compound	system	method	remark	result
aqueous cleavage of the Si-N bond of the silicon oxynitride cluster model Si(OSiH3)2(NH2)-NHSiH3 by two HF	extra explicit H2O: 3, etchant: 1 mol/L, preassociated, mechanism: associative	LC-ωPBE-D3(BJ)/SMD//B3LYP-D4	this method missed its lab check	reactant-complex free energy at 25 °C, referenced to the free reactants 1.5 kJ mol⁻¹; Gibbs free energy of the first transition state (Si-F bond formation and H transfer) relative to the separated reactants at 25 °C 13.3 kJ mol⁻¹; G(first intermediate, adduct) − G(separated reactants) at 25 °C -26.2 kJ mol⁻¹; free energy of the second transition state (2 hydrogen transfers) with respect to the isolated reactants at 25 °C -10.9 kJ mol⁻¹; Gibbs free energy of the second intermediate (adduct) relative to the separated reactants at 25 °C -17.1 kJ mol⁻¹; Int3 adduct free energy vs. free reactants (25 °C) -75.2 kJ mol⁻¹
cleavage of the Ge-H bond of Ge(SiH3)3-H (a cluster model of SiGe) by HF2⁻ with NH4⁺ in aqueous solution	3 additional explicit water molecules, 1 M preassociated etchant, direct pathway without adduct formation	r2SCAN-D4/SMD//B3LYP-D4	this method missed its lab check	reactant-complex free energy at 25 °C, referenced to the free reactants 25.6 kJ mol⁻¹; Gibbs energy of the transition state relative to the separated reactants (2 Ge-F bonds form, Ge-H breaks and H transfer, 25 °C) 125.0 kJ/mol; Gibbs energy ΔG of the post-reactive complex relative to the reactants at infinite separation (25 °C) 24.6 kJ mol⁻¹
the aqueous cleavage of the Si-H bond of SiF3-H by water (helped by H3PO4)	3 further explicit waters, etchant at 1 mol/L, associative path	PBE0-D3(BJ)/SMD//B3LYP-D4	this method missed its lab check	reactant-complex free energy at 25 °C, referenced to the free reactants 30.1 kJ mol⁻¹; Gibbs free energy of the first transition state (Si-O bond formation and H transfer) relative to the separated reactants at 25 °C 59.4 kJ mol⁻¹; ΔG(INT) vs. separated reactants (adduct, 25 °C) 9.3 kJ mol⁻¹; free energy of the Si–H cleavage/H-transfer transition state TS2 at 25 °C relative to the reactants at infinite separation 63.9 kJ mol⁻¹; Gibbs energy ΔG of the post-reactive complex relative to the reactants at infinite separation (25 °C) -56.4 kJ mol⁻¹
the aqueous cleavage of the Hf-O bond of Hf(OH)3-OHf(OH)3 (a cluster model of HfO2) by HF2⁻	3 further explicit waters, etchant at 1 mol/L, a path on which the metal first binds the new group	r2SCAN-D4/SMD//B3LYP-D4	this method missed its lab check; includes the metal's uptake of water; the metal may hold too few waters; forms with a further bridge, which can be much lower, were left out	reactant-complex free energy at 25 °C, referenced to the free reactants -86.2 kJ mol⁻¹; Gibbs free energy of the first transition state (Hf-F bond formation and H transfer) relative to the separated reactants at 25 °C -75.0 kJ mol⁻¹; free energy of intermediate 1 (bond not yet cleaved, new ligand other than water bound to the metal) at 25 °C with respect to the separated reactants -136.9 kJ mol⁻¹; Gibbs energy of the Hf–F bond-forming transition state (TS2) at 25 °C measured from the reactants at infinite separation -106.1 kJ mol⁻¹; Gibbs free energy change at 25 °C from the separated reactants to the second intermediate, with the bond intact and a new non-water ligand on the metal center -175.9 kJ mol⁻¹; Gibbs energy ΔG of the Hf–O bond-breaking transition state TS3 at 25 °C referenced to infinitely separated reactants -119.3 kJ mol⁻¹
Y-O bond breaking by H2O2(aq), without O-O scission, in Y2O3 modeled as an Y(OH)F(H2O)-OY(OH)2(H2O) cluster	3 additional explicit water molecules, 1 M etchant, pathway in which the metal first binds the incoming group	PBE0-D3(BJ)/SMD//B3LYP-D4	this method missed its lab check; includes the metal's uptake of water; the metal may hold too few waters; forms with a further bridge, which can be much lower, were left out	reactant-complex free energy at 25 °C, referenced to the free reactants -73.1 kJ mol⁻¹; Gibbs free energy of the first transition state (Y-O bond formation and H transfer) relative to the separated reactants at 25 °C -52.6 kJ mol⁻¹; ΔG of the intermediate vs. separated reactants (bond intact, new ligand other than H2O on the metal, 25 °C) -79.0 kJ mol⁻¹; free energy of the second transition state (Y–O bond breaking) relative to the isolated reactants at 25 °C -47.8 kJ mol⁻¹; Gibbs energy ΔG of the post-reactive complex relative to the reactants at infinite separation (25 °C) -64.3 kJ mol⁻¹
aqueous-phase H2F3⁻-induced scission of the silicon–oxygen bond in Si(OH)3-OPO(OH)2 (a cluster representing phosphorus-doped silica glass)	3 additional explicit water molecules, 1 M etchant, associative mechanism	ωB97M-V/SMD//B3LYP-D4	this method missed its lab check	reactant-complex free energy at 25 °C, referenced to the free reactants -23.2 kJ mol⁻¹; relative Gibbs free energy of TS1 (Si-F bond forming and 4 H transfers, 25 °C, separated reactants set to zero) 13.9 kJ mol⁻¹; G(first intermediate, adduct) − G(separated reactants) at 25 °C -28.4 kJ mol⁻¹; free energy of the second transition state (2 hydrogen transfers) with respect to the isolated reactants at 25 °C 7.6 kJ mol⁻¹; Gibbs free energy of the second intermediate (adduct) relative to the separated reactants at 25 °C -27.8 kJ mol⁻¹; Gibbs free energy of TS3 (Si-O bond cleavage and H transfer) relative to the separated reactants at 25 °C -14.4 kJ mol⁻¹
the aqueous oxidation of the Si-Si bond of SiH(OSiH3)2-SiH3 (a cluster model of silicon's native oxide) by ClO⁻	3 further explicit waters, etchant at 1 mol/L, multistep oxidation	ωB97M-V/SMD//B3LYP-D4	this method missed its lab check	reactant-complex free energy at 25 °C, referenced to the free reactants 32.2 kJ mol⁻¹; relative Gibbs energy of TS1 (Si-O formation, 25 °C, separated reactants taken as zero) 35.3 kJ mol⁻¹; ΔG(INT) vs. separated reactants (adduct, 25 °C) 18.2 kJ mol⁻¹; Gibbs energy of the second transition state relative to the separated reactants (Si-O forms, Si-Si breaks and O-Cl breaks, 25 °C) 33.7 kJ/mol; Gibbs energy ΔG of the post-reactive complex relative to the reactants at infinite separation (25 °C) -499.3 kJ mol⁻¹
the aqueous oxidation of the Si-Ge bond of SiH(GeH3)2-GeH3 (a cluster model of SiGe) by ClO⁻	3 further explicit waters, etchant at 1 mol/L, multistep oxidation	LC-ωPBE-D3(BJ)/SMD//B3LYP-D4	this method missed its lab check	reactant-complex free energy at 25 °C, referenced to the free reactants 28.7 kJ mol⁻¹; relative Gibbs energy of TS1 (Si-O formation, 25 °C, separated reactants taken as zero) 56.3 kJ mol⁻¹; ΔG(INT) vs. separated reactants (adduct, 25 °C) 57.9 kJ mol⁻¹; relative free energy of the second TS (reference: separated reactants), Ge–O bond forming as the Si–Ge and O–Cl bonds break, 25 °C 90.6 kJ mol⁻¹; Gibbs energy ΔG of the post-reactive complex relative to the reactants at infinite separation (25 °C) -359.8 kJ mol⁻¹
the aqueous cleavage of the In-O bond of InCl2(H2O)-OIn(OH)2(H2O) (a cluster model of In2O3) by water	3 further explicit waters, in pure water, hydrolysis	r2SCAN-D4/SMD//B3LYP-D4	this method missed its lab check; includes the metal's uptake of water; the metal may hold too few waters; forms with a further bridge, which can be much lower, were left out	reactant-complex free energy at 25 °C, referenced to the free reactants -65.3 kJ mol⁻¹; transition-state Gibbs energy with respect to the separated reactants (In–O scission, 25 °C) -29.4 kJ mol⁻¹; Gibbs energy ΔG of the post-reactive complex relative to the reactants at infinite separation (25 °C) -41.8 kJ mol⁻¹
aqueous-phase scission of the indium–oxygen bond in In(OH)F(H2O)-OIn(OH)2(H2O) (a molecular model for In2O3) by HF	3 additional explicit water molecules, 1 M etchant, pathway in which the metal first binds the incoming group	r2SCAN-D4/SMD//B3LYP-D4	this method missed its lab check; includes the metal's uptake of water; the metal may hold too few waters; forms with a further bridge, which can be much lower, were left out	reactant-complex free energy at 25 °C, referenced to the free reactants -90.8 kJ mol⁻¹; relative Gibbs energy of TS1 (In-F formation, 25 °C, separated reactants taken as zero) -56.3 kJ mol⁻¹
the aqueous oxidation of the Si-H bond of Si(GeH3)3-H (a cluster model of SiGe) by H2SO5	3 further explicit waters, etchant at 1 mol/L, its parts already together, one-step oxidation	r2SCAN-D4/SMD//B3LYP-D4	this method missed its lab check	reactant-complex free energy at 25 °C, referenced to the free reactants 31.4 kJ mol⁻¹; Gibbs free energy of activation relative to the separated reactants at 25 °C (Si–O and H–O forming, Si–H and O–O breaking, 2 H transferred) 72.8 kJ mol⁻¹; Gibbs energy ΔG of the post-reactive complex relative to the reactants at infinite separation (25 °C) -385.0 kJ mol⁻¹
the aqueous cleavage of the Si-Cl bond of Si(SiH3)3-Cl (a cluster model of silicon after a halogen's etch) by acid hydrolysis with H3O⁺	1 further explicit water, etchant at 1 mol/L, direct path with no adduct	PBE0-D3(BJ)/SMD//B3LYP-D4	this method missed its lab check; with so few waters the separated reactants lie too high, so the etchant seems too reactive	reactant-complex free energy at 25 °C, referenced to the free reactants 30.8 kJ mol⁻¹